{"formula": "tetragonal V4Mo4Cr", "sg": "I4/mmm", "xc": "r2SCAN meta-GGA", "V 3d partial density of states at the Fermi level per eV per V atom": 0.74, "Mo 4d partial density of states at the Fermi level per eV per Mo atom": 0.37, "Cr 3d partial density of states at the Fermi level per eV per Cr atom": 0.57}
{"formula": "Mn3Nb(PO4)6", "sg": "R3", "xc": "r2SCAN+U", "mean Mn Bader volume [Å3]": 6.5, "mean Nb Bader volume [Å3]": 8.7, "mean P Bader volume [Å3]": 2.8, "mean O Bader volume [Å3]": 15.2}
{"formula": "trigonal ZrTi3C2", "sg": "P-3m1", "xc": "r2SCAN meta-GGA", "incompressibility [GPa]": 133}
{"formula": "LaMg2Ag", "sg": "Cmcm", "xc": "r2SCAN meta-GGA", "mean net atomic charge of La from Bader analysis [e]": 1.12, "mean net atomic charge of Mg from Bader analysis [e]": 0.84, "mean net atomic charge of Ag from Bader analysis [e]": -2.80}
{"formula": "monoclinic NiSi", "sg": "C2/m", "xc": "r2SCAN meta-GGA", "real part of the dielectric function at 633 nm": 5.0, "imaginary permittivity ε″ at 633 nm": 17}
{"formula": "Tutton salt Rb2Mg(SeO4)2·6H2O", "xc": "r2SCAN meta-GGA", "mean Rb Bader volume [Å3]": 27.6, "mean Mg Bader volume [Å3]": 4.6, "mean H Bader volume [Å3]": 1.7, "mean Se Bader volume [Å3]": 8.7, "mean O Bader volume [Å3]": 18.4}
{"formula": "monoclinic Y2NiZn2", "sg": "C2/m", "xc": "r2SCAN meta-GGA", "remark": "metallic, and in good metals electrons carry most of the heat", "ratio of bulk to shear moduli (K/G)": 4.20, "longitudinal wave velocity [km/s]": 4.03, "transverse elastic wave velocity v_t [km/s]": 1.71, "Debye sound velocity v_D [km/s]": 1.94, "Debye temperature (Θ_D) [K]": 212, "amorphous limit of the lattice thermal conductivity [W/(m·K)]": 0.56}
{"formula": "WMnAs2", "sg": "Pmn21", "xc": "r2SCAN meta-GGA", "volume per atom [Å³/atom]": 16}
{"formula": "orthorhombic CsBe4(BO3)3", "sg": "Pnma", "xc": "r2SCAN meta-GGA", "elastic constant C44 [GPa]": 57.5, "elastic constant C55 [GPa]": 68.8, "elastic constant C66 [GPa]": 87.3}
{"formula": "beta-Li3N", "xc": "r2SCAN meta-GGA", "incompressibility [GPa]": 71}
{"formula": "monoclinic Tl5At2F3", "sg": "C2/m", "xc": "HSE06 hybrid DFT", "calculated bandgap energy [eV]": 2.2}
{"formula": "Y2RhGe", "sg": "P21/m", "xc": "r2SCAN meta-GGA", "formation energy [eV/atom]": -0.9}
{"formula": "rhombohedral Ag2BiSnSe4", "sg": "R3m", "xc": "r2SCAN meta-GGA", "electronic density of states N(E_F) with SO coupling [per eV per atom]": 0.45}
{"formula": "monoclinic LaAgMgFeO6", "sg": "Pc", "xc": "r2SCAN+U", "max. atomic-sphere spin moment m_s [μ_B]": 3.25, "relative energy of the lowest-lying non-altermagnetic spin structure (lowest altermagnet taken as zero) [meV per magnetic atom]": -13}
{"formula": "tetragonal LiLuCu2F8", "sg": "I422", "xc": "HSE06 hybrid DFT", "calculated bandgap energy [eV]": 5.5}
{"formula": "rhombohedral Au4Al2Sn", "sg": "R-3m", "xc": "r2SCAN meta-GGA", "CIELAB lightness": 92, "a*": -2, "b* value": 1, "CIE 1976 a,b chroma": 2}
{"formula": "La4TcCl5", "sg": "C2/m", "xc": "r2SCAN+rVV10", "V_zz at the Tc nucleus [×10²¹ V/m²]": 22.2, "EFG asymmetry (Tc)": 0.96, "Tc NQCC (absolute value) [MHz]": 69.2, "position of the highest-frequency peak in the technetium NQR spectrum [MHz]": 10.6}
{"formula": "monoclinic KH2PO3S", "sg": "Cm", "xc": "HSE06 hybrid DFT", "calculated minimum direct band gap [eV]": 6.05, "calculated band-gap energy (incl. SOC) [eV]": 5.98}
{"formula": "rhombohedral YWN3", "sg": "R3c", "xc": "r2SCAN meta-GGA", "calculated bandgap energy [eV]": 1.9}
{"formula": "trigonal U2AsON", "sg": "P3m1", "xc": "r2SCAN meta-GGA", "resistivity–mean free path product along the worst axis [×10⁻¹⁶ Ω m²]": 178, "spin polarization of the current [%]": 100}
{"formula": "KLiSiP2", "sg": "C2/m", "xc": "r2SCAN + SOC", "valence-band spin splitting [meV]": 0.00, "valence-band spin-splitting coefficient α [eV Å]": 0.00, "spin-orbit-induced spin splitting in the conduction band [meV]": 0.00, "linear spin-splitting coefficient of the conduction band [eV Å]": 0.00}
{"formula": "orthorhombic Sc5Zr", "sg": "Amm2", "xc": "r2SCAN meta-GGA", "elastic shear modulus [GPa]": 36.2, "elastic modulus [GPa]": 90.9, "lateral contraction ratio ν": 0.25, "density [g cm⁻³]": 3.57, "bulk modulus B [GPa]": 61.5, "elastic anisotropy (universal index)": 0.04}
{"formula": "trigonal In7Ga2", "sg": "P-31m", "xc": "r2SCAN meta-GGA", "In 5s partial density of states at the Fermi level per eV per In atom": 0.093, "In 5p partial density of states at the Fermi level per eV per In atom": 0.29, "Ga 4s partial density of states at the Fermi level per eV per Ga atom": 0.066, "Ga 4p partial density of states at the Fermi level per eV per Ga atom": 0.35}
{"formula": "Y6PtAu5", "sg": "Immm", "xc": "r2SCAN meta-GGA", "nearest-neighbour bond length d(Y–Pt) [Å]": 3.04, "nearest-neighbour bond length d(Y–Au) [Å]": 3.07}
{"formula": "triclinic CaZnMn3Si5O15", "sg": "P-1", "xc": "HSE06 hybrid DFT", "magnitude of the largest Mn magnetic moment within atomic spheres [μ_B]": 4.26}
{"formula": "cubic YB12", "sg": "Fm-3m", "xc": "r2SCAN meta-GGA", "mean net atomic charge of Y from Bader analysis [e]": 1.86, "mean net atomic charge of B from Bader analysis [e]": -0.15}
{"formula": "monoclinic Sc3Te2Se2", "sg": "C2/m", "xc": "r2SCAN+rVV10", "electronic density of states at the Fermi level N(E_F) [per eV per atom]": 0.41}
{"formula": "rhombohedral Ac2MgVO6", "sg": "R-3", "xc": "r2SCAN+U", "V_zz at the V nucleus [×10²¹ V/m²]": -10.0, "EFG asymmetry (V)": 0.00, "V NQCC (absolute value) [MHz]": 12.6, "position of the highest-frequency peak in the vanadium NQR spectrum [MHz]": 2.70, "V_zz at the O nucleus [×10²¹ V/m²]": 1.32, "EFG asymmetry (O)": 0.66}
{"formula": "tetragonal ScFeSi", "sg": "I4/mmm", "xc": "r2SCAN meta-GGA", "average interband ε₂ between 800 and 2500 nm": 33}
{"formula": "orthorhombic CoGaGe2", "sg": "Cmcm", "xc": "r2SCAN meta-GGA", "volume per atom [Å³/atom]": 15}
{"formula": "NaAgGeBr4", "sg": "Imma", "xc": "r2SCAN + SOC", "r2SCAN+SOC band gap [eV]": 2.55}
{"formula": "trigonal SrCaPt2Zn2", "sg": "P-3m1", "xc": "r2SCAN meta-GGA", "elastic shear modulus [GPa]": 26.5, "elastic modulus [GPa]": 70.3, "lateral contraction ratio ν": 0.33, "density [g cm⁻³]": 8.16, "bulk modulus B [GPa]": 60.1, "elastic anisotropy (universal index)": 0.62}